Simulation summary

Task: estimate the r²SCAN result for orthorhombic Zn2MgBa6 [Immm].
Answer: heat of formation -0.09 eV/atom

Task: estimate the r²SCAN result for hexagonal GaCuY [P63/mmc].
Answer: reflectance dip wavelength 440 nm and R at the reflectance dip 26 %

Q: What does r²SCAN give for Zr4InSn [P4/mcc]?
A: The average Bader charge of Zr is 0.76 e, the average Bader charge of In is -1.48 e and the average Bader charge of Sn is -1.55 e.

Q: What does r²SCAN give for hexagonal ReUB3 [P63/mmc]?
A: The Vzz(Re) is -8.84 ×10²¹ V/m², the Re quadrupolar asymmetry parameter ηQ is 0.04, the unsigned quadrupole coupling constant (QCC) of Re is 414 MHz, the frequency of the uppermost Re NQR line is 124 MHz, the Vzz(B) is 0.62 ×10²¹ V/m² and the B quadrupolar asymmetry parameter ηQ is 0.10.